| formula | system | theory | length of the defect's O-O bond [Å] | total spin moment m_spin [Bohr magnetons] |
|---|---|---|---|---|
| ferroelectric orthorhombic HfO₂ | Zr-O pair (Zr_{Hf}–Oᵢ), defect charge 0, O site with CN = 3, C1 point symmetry | r²SCAN | 1.450 | 0 |